double perovskite Ba2NiOsO6, yttrium substituting for barium (Y_Ba), 1 in 8 by HSE06 (remark: doubtful: the cells may be in different spin or electronic states, so their differences needn't come from the stated change) => density of states within about 0.4 eV of the Fermi level 0.095 states/eV per atom
Sr3Mg3Ga8 [C2/m], Zn substituting for Ga (5-fold site), 1 in 16 by r²SCAN => density of states within about 0.4 eV of the Fermi level 0.284 states/eV per atom
Hf3TaSe8 [P-3m1], neutral tantalum-on-hafnium antisite (Ta_Hf) (site 2 of 2), 36-atom cell by optB88-vdW => density of states within about 0.4 eV of the Fermi level 0.328 states/eV per atom
YNiAl5 [P4/mmm], hafnium substituting for yttrium (Hf_Y), 25% Hf by r2SCAN+rVV10 => density of states within about 0.4 eV of the Fermi level 0.296 states/eV per atom
ordered NbSe1.75S0.25 [P3m1] by GFN1-xTB (tight binding) (remark: doubtful: it relaxed to a cell whose proportions differ from the given one's by over 8%) => density of states within about 0.4 eV of the Fermi level 1.052 states/eV per atom, energy of mixing from NbSe2 and NbS2 in the P-3m1 structure -34.11 meV/atom
Sn3Ge3Si [Cm], neutral silicon-site vacancy (V_Si) (next to 1 Ge, 1 Si and 2 Sn), 42-atom cell by r²SCAN (remark: doubtful: a label or description may not fit the structure that was computed) => density of states within about 0.4 eV of the Fermi level 0.180 states/eV per atom
La2AlSi [Amm2], neutral aluminum self-interstitial (Al_i), 48-atom cell by PBEsol => density of states within about 0.4 eV of the Fermi level 0.824 states/eV per atom
BaRhF6 [R-3m] by LDA => density of states within about 0.4 eV of the Fermi level 0.700 states/eV per atom
LuNbSi [P4/nmm] by r²SCAN => density of states within about 0.4 eV of the Fermi level 0.700 states/eV per atom
NbW3S6Se2 [Imm2] by r²SCAN (remark: doubtful) => density of states within about 0.4 eV of the Fermi level 0.255 states/eV per atom
ordered La4As2.5P0.5 [I-4], potassium substituting for lanthanum (K_La) (9-fold site), 1 in 16 by r²SCAN => density of states within about 0.4 eV of the Fermi level 0.775 states/eV per atom
HfPdIn2 [P4/mmm], neutral hafnium self-interstitial (Hf_i), 32-atom cell by r2SCAN+SOC => density of states within about 0.4 eV of the Fermi level 0.433 states/eV per atom
Y4SiSe3 [I4/mmm] by HSE06 => density of states within about 0.4 eV of the Fermi level 0.293 states/eV per atom
TaNbMoRh [F-43m], neutral Rh vacancy, 32-atom cell by HSE06 => density of states within about 0.4 eV of the Fermi level 0.634 states/eV per atom
Hf6CuGa2 [P-62m], germanium substituting for gallium (Ge_Ga), 1 in 6 by MS1 => density of states within about 0.4 eV of the Fermi level 0.930 states/eV per atom
cubic Laves phase TiCo2, germanium substituting for titanium (Ge_Ti), 1 in 8 by HSEsol => density of states within about 0.4 eV of the Fermi level 0.457 states/eV per atom, spin polarisation near the Fermi level -1.12 %, net spin moment of the cell 17.6 μB, largest spin moment on one atom 1.828 μB
Fe4Pt5Pd [P4/mmm] by PBEsol => density of states within about 0.4 eV of the Fermi level 0.893 states/eV per atom, spin polarisation near the Fermi level -17.29 %, largest spin moment on one atom 2.885 μB
Nb5WC2N4 [Imm2], titanium substituting for niobium (Ti_Nb) (site 1 of 3), 1 in 10 by HSE06 => density of states within about 0.4 eV of the Fermi level 0.309 states/eV per atom
ScCu6O8 [Fm-3m], neutral copper self-interstitial (Cu_i), 60-atom cell by EV93 => density of states within about 0.4 eV of the Fermi level 0.445 states/eV per atom
Th2Fe17H3 [R-3m], hafnium substituting for thorium (Hf_Th), 1 in 4 by r²SCAN => density of states within about 0.4 eV of the Fermi level 0.576 states/eV per atom, spin polarisation near the Fermi level -41.54 %, net spin moment of the cell 78.25 μB, largest spin moment on one atom 2.704 μB
HfGaAlTl [F222] by HSE06 => density of states within about 0.4 eV of the Fermi level 0.224 states/eV per atom
TiRuAl5 [P4/mmm], niobium substituting for titanium (Nb_Ti), 1 in 4 by r²SCAN => density of states within about 0.4 eV of the Fermi level 0.393 states/eV per atom
TiRu6Si5 [Cmmm] by HSE06 => density of states within about 0.4 eV of the Fermi level 0.096 states/eV per atom
Ti6In2N [P-3m1], neutral indium-site vacancy (V_In), 27-atom cell by AM05 => density of states within about 0.4 eV of the Fermi level 1.261 states/eV per atom